Formula  Space group  Method  Lattice parameter a [angstrom]  b [angstrom]  c-axis lattice parameter [angstrom]  Calculated density [g/cm^3]  Average nearest-neighbor distance ⟨dNN⟩ [angstrom]  min. Ti–1NN distance [angstrom]  experiment
orthorhombic TiSi (titanium monosilicide)  #65  PBEsol  3.621  4.112  3.791  4.469  2.621  2.621  TiSi (orthorhombic, Pnma): density 4.24 g/cm³